{"formula": "ScRh2Ni", "sg": "P4/mmm", "xc": "r²SCAN", "ρλ perpendicular to the c-axis [10⁻¹⁶ Ω m²]": 6.822, "c-axis resistivity–mean free path product [10⁻¹⁶ Ω m²]": 7.507}
{"formula": "GaAlAsN", "sg": "Pmc21", "xc": "TPSS", "remark": "doubtful: it includes the strain energy of another functional's geometry", "E_form [eV per atom]": -0.5}
{"formula": "Mg2ZnCdSe4", "sg": "Cm", "xc": "PBEsol", "bulk modulus B [GPa]": 52}
{"formula": "Lu2CuAl3", "sg": "P3m1", "xc": "MACE-MPA-0 (machine-learned potential)", "E_form [eV per atom]": -0.4}
{"formula": "CuVN2", "sg": "R-3m", "xc": "TM", "V/N [Å^3/atom]": 9}
{"formula": "NaAlS2", "sg": "I-4m2", "xc": "PET-MAD-S 1.6 (machine-learned potential)", "lowest zone-center optical phonon frequency (negative if imaginary) [cm⁻¹]": 88.41}
{"formula": "Sr4SnP", "sg": "P4/mmm", "xc": "MS1", "electronic density of states near the Fermi level (within about 0.2 eV) [states/eV per atom]": 0.424}
{"formula": "Ni3SnN", "sg": "Pm-3m", "case": "+1.5% isotropic strain within the (111) plane", "xc": "PBEsol", "calculated bandgap [eV]": 0.0}